Calculated properties

DFT (r2SCAN) predicts that a slab cut parallel to the (0001) plane of CuPt₂ (~13 Å thick, outermost Pt replaced by Ni) has a spin polarization P close to the Fermi level of -25.77 % and a max. atomic spin moment m_s of 0.882 μB.

DFT (PBEsol) gives BiMg₅ in P6̄2m a calculated bandgap energy of 0.00 eV.

DFT (r2SCAN) predicts that Ga substituting for Sb (11-fold site) in Li2Sb in P-62c (1 in 12) (remark: doubtful) has a ΔE_sub of 1.96 eV.

DFT (PBEsol) gives a neutral La-site vacancy (V_La) in LaO₆Y₃ in R3 (70-atom host supercell, chemical potentials taken from the elemental phases) a formation energy E_f of 12.40 eV.

DFT (r2SCAN) predicts that a neutral Ge-on-Sn antisite in HfSn2GeO8 in Immm (24-atom cell) has a calculated max. energy gap near E_F of 1.910 eV and a calculated energy separation between the highest filled and lowest empty states of 1.910 eV.

hybrid DFT (HSE06) predicts that O substituting for F (site 1 of 2) in Li2TiF6 in P42/mnm (4.17% O) has a length of lattice vector a of 4.665 Å, a unit cell dimension c of 8.945 Å, an average of the 3 shortest interatomic distances from the doping site of 2.003 Å and a change in cell volume per atom of 0.557 %.

r2SCAN+D3(BJ)-ATM gives RbTlS in P3m1 an atomic volume of 33.7 Å³/atom.

r2SCAN+SOC predicts that a neutral Al-site vacancy (V_Al) (2-fold site) in Al₅Rh in I4/mcm (48-atom cell, Al-rich growth conditions) has a formation energy E_f of 1.75 eV.

r2SCAN+D4 predicts that a neutral Ba-site vacancy (V_Ba) in barium zinc oxysulfide in Pca2₁ (calculated in a cell of 32 atoms) (remark: doubtful) has a calculated energy separation between the highest filled and lowest empty states of 0.077 eV.

r2SCAN+D3(BJ) gives neutral In on the Y site (In_Y) (site 5 of 5) in AlIn₃Y₁₂ in P4/mmm (32-atom host supercell, chemical potentials taken from the elemental phases) a formation energy E_f of -0.83 eV.

DFT (r2SCAN) gives Ag replacing Zn (Ag_Zn) (next to 4 Ca and 4 La) in CaLa₂Zn₃ in P4/mmm (1 out of 12) a ΔE_sub of -0.04 eV.

hybrid DFT (HSE06) gives Pb replacing Ti (Pb_Ti) in titanium disilicide in P3₂12 (1 out of 9) a ΔE_sub of 5.35 eV.

DFT (r2SCAN) gives a slab cut parallel to the (110) plane of AuMgPdZn (~13 Å thick, outermost Au replaced by Pt) a density of states within about 0.2 eV of the Fermi energy of 0.349 states/eV per atom.

DFT (r2SCAN) predicts that AuCsSe₂Zn in Cmme has a length of lattice vector a of 6.335 Å, a b-axis lattice constant of 13.82 Å and a unit cell dimension c of 6.690 Å.

PET-OMAD-S (machine-learned potential) gives Mg substituting for Zn in ZrAgZn2 in Fm-3m (1 in 16) a ΔE_sub of 0.59 eV.

DFT (r2SCAN) predicts that Sb replacing Hg (Sb_Hg) in CdHgTe₂ in P3₁21 (1 out of 9) (remark: doubtful) has a ΔE_sub of 1.44 eV.